Pt3Ni5 (space group C2/m, No. 12), Pd_Pt center (site 2 of 2), 1 in 9
functional: HSE03
remark: doubtful: the cells may be in different spin or electronic states, so their differences needn't come from the stated change
DOS near EF (about ±0.4 eV): 0.313 states/eV per atom
spin polarisation near the Fermi level: -12.86 %
total spin moment ms of the cell: 16.54 Bohr magnetons
highest spin magnetic moment among all atomic sites: 1.197 Bohr magnetons

Cd6S2Se3Te (space group P31m, No. 157), (10-10) surface, 12.9 Å film
functional: DFT (LDA)
ionization potential (IP): 5.95 eV

Ti2NbC2N (space group I4mm, No. 107), neutral C_i center, 30-atom cell, from the pure elements
functional: PET-OMat-S (machine-learned potential)
formation energy: 4.54 eV

Sr5Tl3 (space group Fmmm, No. 69), Sn_Tl center (10-fold site), 1 in 12
functional: hybrid DFT (HSE06)
substitution energy E_sub: -0.80 eV

LaZnAs2, (100) film, about 8 Å thick (on the ordered crystal's own axes)
functional: mBEEF
vacuum work function: 3.95 eV

Cu8Sb (space group I4/mmm, No. 139), (100) surface, 7.8 Å film
functional: DFT (PBEsol)
calculated band gap: 0.00 eV

Mg4Pt2GaGe, (11-20) film, about 11 Å thick (on the ordered crystal's own axes), with Ag for the outermost Mg
functional: WC
vacuum work function: 4.62 eV

Hf3Ru2Pd (space group P4/mmm, No. 123), (110) surface, 9.0 Å film
functional: r2SCAN+SOC
vacuum work function: 4.27 eV

TaRu3Si2 (space group P4/mmm, No. 123)
functional: r2SCAN+SOC
DOS near EF (about ±0.4 eV): 0.476 states/eV per atom

MgCd2Se3 (space group P1)
functional: DD-RSH-CAM
calculated largest energy gap near the Fermi level: 2.388 eV
calculated highest occupied to lowest unoccupied eigenvalue gap: 2.388 eV

ZrCoCu2 (space group I4/mmm), (100) surface, 5.4 Å film
functional: DFT (LDA)
vacuum work function: 4.11 eV

ScGeSe3 (space group Cmc2_1, No. 36)
functional: hybrid DFT (HSE06)
remark: doubtful: it includes the strain energy of another functional's geometry
E_form: -1.01 eV per atom

ScVSb (space group Pnma, No. 62)
functional: optB88-vdW
DOS near EF (about ±0.4 eV): 0.716 states/eV per atom

GaAl6N3P4 (space group R3m), neutral Al vacancy (site 1 of 6), 42-atom cell
functional: DFT (r2SCAN)
largest host-atom relaxation distance: 0.350 Å

MgInVCl6 (space group P312)
functional: DFT (PBEsol)
remark: without LO-TO splitting
highest optical phonon frequency at Γ: 329 cm⁻¹

In2Ga2AsSb3 (space group Amm2, No. 38), Sn_Ga center (next to 4 Sb), 25% Sn
functional: hybrid DFT (HSE06)
calculated highest occupied to lowest unoccupied eigenvalue gap: 0.000 eV

Mg5Zn (space group P4/mmm, No. 123)
functional: DFT (r2SCAN)
unit-cell edge length a: 3.162 Å
length of lattice vector c: 12.57 Å

wolframite-type InVO4 (space group P2/c, No. 13), Ti_In center, 1 in 4
functional: DFT (LDA)
total spin moment ms of the cell: 1 Bohr magnetons
highest spin magnetic moment among all atomic sites: 0.757 Bohr magnetons

HgGa2Se2Te2 (space group C2, No. 5), Sb_Te center, 1 in 10
functional: hybrid DFT (HSE06)
calculated largest energy gap near the Fermi level: 0.733 eV
calculated highest occupied to lowest unoccupied eigenvalue gap: 0.733 eV
total spin moment ms of the cell: 1 Bohr magnetons
highest spin magnetic moment among all atomic sites: 0.329 Bohr magnetons

Ti5V7 (space group P-3m1, No. 164), Zr_Ti center (next to 6 V), 1 in 15
functional: DFT (r2SCAN)
unit-cell edge length a: 5.059 Å
length of lattice vector c: 8.193 Å
average bond length at the dopant site (6 nearest neighbors): 2.687 Å
volumetric strain based on volume per atom: 0.811 %

In7GaSe5S3 (space group P3m1, No. 156)
functional: DFT (LDA)
calculated largest energy gap near the Fermi level: 0.294 eV
calculated highest occupied to lowest unoccupied eigenvalue gap: 0.294 eV

Hf5SSe8Te (space group Cm), sheet, 2 layers
functional: PET-MAD-S 1.6+D3(BJ) (machine-learned potential)
cleavage energy Ecl: 0.34 J/m2

Pt4Pd4Bi (space group I4/mmm), neutral H interstitial, 27-atom cell
functional: DFT (r2SCAN)
largest host-atom relaxation distance: 0.045 Å

BaSrZn2Sn2 (space group P-3m1), (11-20) surface, 4.6 Å film
functional: hybrid DFT (HSE06)
CBM depth below vacuum: 2.57 eV

InSb5Te9 (space group Cm)
functional: HSE06+D3
average spacing between neighboring layers: 10.23 Å

Pb2Sn3HgTe6 (space group P-1, No. 2), neutral V_Sn center (site 1 of 2), 36-atom cell
functional: DFT (r2SCAN)
DOS near EF (about ±0.4 eV): 0.338 states/eV per atom

PdNi7 (space group Fm-3m), neutral Pd-on-Ni antisite (next to 12 Ni), 32-atom cell, Ni-rich
functional: hybrid DFT (HSE06)
remark: doubtful: it includes the strain energy of another functional's geometry
formation energy: 1.48 eV

YGa3Cu4O8 (space group C2/m, No. 12)
functional: DFT (r2SCAN)
theoretical density: 5.853 g/cm3
mean NN distance: 1.895 Å
unit-cell edge length a: 23.52 Å
unit cell dimension b: 3.116 Å
length of lattice vector c: 5.406 Å
β (conventional cell): 103.1 deg

Mn2FePtNi4Pd4 (space group P1, No. 1)
functional: PET-OMat-S (machine-learned potential)
bulk modulus B0: 157 GPa

SmOF (space group R-3m), (0001) surface, 6.4 Å film
functional: DFT (PBEsol)
vacuum work function: 4.93 eV

MgNbPt2 (space group P4/mmm, No. 123)
functional: DFT (r2SCAN)
atomic volume: 15.8 Å³/atom

Nb2TiSe6, Cl_Se center (next to 1 Nb and 2 Ti) in a sheet, 1 in 18
functional: DFT (r2SCAN)
vacuum work function: 5.27 eV